Computed values

## isolated slab with 5 metal-atom layers built from bulk ferroelectric Pca21 ZrO2 in the (111) orientation, polar axis c, with 1 × (O²⁻ added on the positive face and O²⁻ taken off on the negative face) per 46 Å² cell
r2SCAN on r2SCAN+rVV10 geometries results
remark: not checked against measurements
bulk energy difference ΔE, parent phase minus monoclinic (P21/c) phase: 50.0 meV per cation
vacuum level of the positively polarized surface relative to the negatively polarized surface: 0.19 eV

## monoclinic HfO2, Ni at the Hf position (Ni_{Hf}), charge 0, spin 1, about C1 symmetry, nucleus: Ni with 6 O at 1.86 to 2.18 Å, part of the defect and with the most spin
PBEsol on HSE06 geometries results
remark: the ground state is unsure; not a gapped ground state in this method
Voronoi spin population of the atom: 0.918 electrons

## α-cristobalite SiO2(101) slab bearing 4.9 single silanols (≡Si-OH) per square nanometer of surface, band of the O-H stretch of OH bonded to Hf and Si (one mode per cell) at the reacting site before the step Hf-O-H* + SiCl4 → Hf-O-SiCl3* + HCl (earlier: HfCl4 binds at O-H and loses Cl as HCl, then H2O replaces the grafted group's Cl with OH, releasing HCl (three times)), 1.6 nm² surface cell
rev-vdW-DF2 results
average length of the stretching bonds: 0.979 angstrom

## single Ir atom on freestanding 1T-SnS2 monolayer with one S vacancy in the top S layer
rev-vdW-DF2 on r2SCAN+rVV10 geometries results
remark: the same calculation in r2SCAN+rVV10 missed its lab check
Eb at the lowest-energy site, relative to the free atom (positive = bound): 7.53 eV
ETS (through-sheet penetration, free atom = 0): -4.84 eV
energy at the most stable site relative to an adatom on the pristine sheet: -1.40 eV
ΔETS for passing through the sheet (ref. adatom on pristine sheet): 1.29 eV